r²SCAN+rVV10 run on ScNbF7 (P21, no. 4) finished: mean atomic volume = 12.6 Å³ per atom
r²SCAN+rVV10 run on GaSi2Sb (Pmm2) finished: calculated density = 4.29 g cm⁻³, energy relative to competing phases = 131 meV per atom, atomization energy per atom = 3.84 eV atom⁻¹